| Formula | Space group | System | Theory | Remark | Result |
|---|---|---|---|---|---|
| YbCrTeO6 | P-31c | - | r2SCAN+U | - | calculated bandgap energy 0.3 eV |
| potassium hexafluorotitanate | P63mc | conduction-band electrons | r2SCAN with spin–orbit coupling | The electrons are so heavy that they may hop rather than move in bands, which the calculation assumes | thermoelectric power at 600 K and a carrier density of 1e+18 cm⁻³ -921 uV/K; thermoelectric power at 600 K and a carrier density of 1e+19 cm⁻³ -723 uV/K; thermoelectric power at 600 K and a carrier density of 1e+20 cm⁻³ -524 uV/K; thermoelectric power at 600 K and a carrier density of 1e+21 cm⁻³ -324 uV/K |